With HISS, we obtain for the (100) surface of BeCdSe2 (space group Pmn21) (9.7 Å film) (remark: doubtful: it includes the strain energy of another functional's geometry) a surface energy γ of 0.3 J m⁻².
With DFT (PBEsol), we obtain for LiNa3NpO5 (space group Cm, monoclinic) a K0 of 61 GPa.